Compound & Symmetry & System & Functional & Average distance from each atom to its closest neighbor [Å] & Slab thickness between the outermost nuclei [Å] & Minimum interatomic distance [Å] \\
\hline
CuPt-ordered InAlP2 & R3m & (11-20) surface, 8.0 Å film & DFT-PBEsol & 2.389 & 6.754 & 2.336 \\